DFT results

monoclinic MnCaCl4 (P2/m) by hybrid DFT (HSE06) => theoretical layer band gap 5.21 eV
Cu2CrS4 (P-42m) by hybrid DFT (HSE06) => theoretical layer band gap 1.25 eV
trigonal Sb3SeI7 (P3m1) by hybrid DFT (HSE06) => theoretical layer band gap 2.09 eV
monoclinic Cd2MgBr6 (C2/m) by hybrid DFT (HSE06) => theoretical layer band gap 4.70 eV
monoclinic HgAs2S4 (C2/m) by hybrid DFT (HSE06) => theoretical layer band gap 2.40 eV
monoclinic SiSe2 (P21/c) by r²SCAN+rVV10 => theoretical layer band gap 2.98 eV
orthorhombic PtSO4 (Ibam) by hybrid DFT (HSE06) => theoretical layer band gap 3.24 eV
In2SiS3 (P-1) by hybrid DFT (HSE06) => theoretical layer band gap 2.88 eV
orthorhombic ordered CoTeBr0.5Cl0.5 (Pmm2) by hybrid DFT (HSE06) => theoretical layer band gap 0.00 eV
orthorhombic C18H10FeN6Pd (Pnnm) by hybrid DFT (HSE06) => theoretical layer band gap 3.19 eV
PaSiBr (R-3m) by r²SCAN+rVV10 => theoretical layer band gap 0.00 eV
monoclinic WO2Br2 (Cc) by hybrid DFT (HSE06) => theoretical layer band gap 2.03 eV
monoclinic HgTeCl (C2/m) by hybrid DFT (HSE06) => theoretical layer band gap 2.08 eV
monoclinic In2ZnTeS3 (P2/m) by hybrid DFT (HSE06) => theoretical layer band gap 1.80 eV
orthorhombic BiHf (Pmmn) by r²SCAN+rVV10 => theoretical layer band gap 0.00 eV
tetragonal V2Se (P4/nmm) by r²SCAN+rVV10 => theoretical layer band gap 0.00 eV
monoclinic NpYBr6 (C2) by hybrid DFT (HSE06) => theoretical layer band gap 3.55 eV
AsTeSe2 (P1) by r²SCAN+rVV10 => theoretical layer band gap 2.28 eV
monoclinic IrNa2H7 (C2/c) by hybrid DFT (HSE06) => theoretical layer band gap 5.35 eV
Ac2MgN2I2 (I4/mmm) by hybrid DFT (HSE06) => theoretical layer band gap 1.82 eV
tetragonal Nb5Se2 (I4/mmm) by r²SCAN+rVV10 => theoretical layer band gap 0.00 eV
trigonal V2NiSe4 (P-3m1) by hybrid DFT (HSE06) => theoretical layer band gap 1.33 eV
GaSnBiTe (R3m) by hybrid DFT (HSE06) => theoretical layer band gap 0.68 eV
CaCd2Br6 (C2/m) by hybrid DFT (HSE06) => theoretical layer band gap 4.70 eV